DFT results

Task: estimate the LDA result for Mo2Se3Te (P-3m1) (remark: doubtful: it includes the strain energy of another functional's geometry).
Answer: energy relative to the P3m1 ordering with 6% unlike pairs 1.231 meV/atom

Q: What does LDA give for Se$_3$TeW$_2$ (P$\bar{3}$m1) (remark: doubtful: it includes the strain energy of another functional's geometry)?
A: The energy relative to the P3m1 ordering with 6% unlike pairs is 1.422 meV/atom.